[DFT-r2SCAN] TiHfMgO5 (Cmc21), +0.8% biaxial strain in the (001) plane: calculated electronic band gap = 3.64 eV
[r2SCAN+D3(BJ)] ZrSe2O6 (P-3m1), -3% biaxial strain in the (0001) plane: cell volume per atom = 15.5 Å^3/atom